- iron iridium palladium silicide Fe4IrPdSi2 (P-4m2, no. 115): DFT-r2SCAN calculated band-gap energy 0.0 eV